{"formula": "Sr₂Pt₃CuSn₄", "sg": "P4̄m2, No. 115", "xc": "PET-OMat-S (machine-learned potential)", "formation energy from the elements [eV per atom]": -0.68}
{"formula": "BaAgBiTe₃", "sg": "P2₁/m, No. 11", "xc": "PET-MAD-S 1.6 (machine-learned potential)", "VRH shear modulus G [GPa]": 16.55, "Young's modulus (Voigt–Reuss–Hill average) [GPa]": 42.24, "VRH Poisson's ratio": 0.276, "longitudinal sound velocity v_l (polycrystalline) [km s⁻¹]": 2.839, "transverse elastic wave velocity in the polycrystal [km s⁻¹]": 1.580, "elastic Debye temperature θ_D [K]": 160.2}
{"formula": "Lu₃BiO₆", "sg": "R3̄, No. 148", "xc": "SevenNet-0 (machine-learned potential)", "elastic stiffness c44 [GPa]": 51.63, "VRH Poisson's ratio": 0.333, "longitudinal sound velocity v_l (polycrystalline) [km s⁻¹]": 4.753, "transverse elastic wave velocity in the polycrystal [km s⁻¹]": 2.379, "elastic Debye temperature θ_D [K]": 322.7}
{"formula": "CaGeF6", "sg": "P-31c", "xc": "BEEF-vdW", "m_e* [m_e]": 0.71}
{"formula": "Sc₅PdGa₄", "sg": "P4/mmm, No. 123", "xc": "r2SCAN", "lowest q = 0 optical phonon frequency ν_opt (minus sign if imaginary) [1/cm]": 66.12}
{"formula": "CrRhNi₆", "sg": "P4/mmm, No. 123", "xc": "r2SCAN", "total magnetic moment per atom [μ_B/atom]": 0.50}
{"formula": "Sr₃Ca₃As₄Sb₂", "sg": "P6̄2m, No. 189", "xc": "LDA", "remark": "doubtful: it includes the strain energy of another functional's geometry", "formation energy from the elements [eV per atom]": -1.12}
{"formula": "Ir₄Rh₄Zn₄MgAl₃", "sg": "P4̄2m, No. 111", "xc": "optPBE-vdW", "remark": "doubtful", "DOS near E_F (about ±0.4 eV) [states/eV per atom]": 0.381}
{"formula": "Zn3SiS2F6", "sg": "P-3m1", "xc": "MS0", "m_h* (harmonic average over directions) [m_e]": 3.113}
{"formula": "C12H8AuN5O3", "sg": "C2", "xc": "r²SCAN+D3(BJ)", "remark": "doubtful", "m_h* (harmonic average over directions) [m_e]": 2.237}
{"formula": "Na2HgMnCl6", "sg": "R3", "case": "spins ferromagnetic", "xc": "r2SCAN", "formation energy from the elements [eV per atom]": -1.52}
{"formula": "V₅RuSi₂", "sg": "P4̄m2, No. 115", "xc": "PBEsol", "elastic stiffness c33 [GPa]": 469.1, "elastic stiffness c44 [GPa]": 127.0, "VRH Poisson's ratio": 0.251, "longitudinal sound velocity v_l (polycrystalline) [km s⁻¹]": 7.788, "transverse elastic wave velocity in the polycrystal [km s⁻¹]": 4.488, "elastic Debye temperature θ_D [K]": 639.4}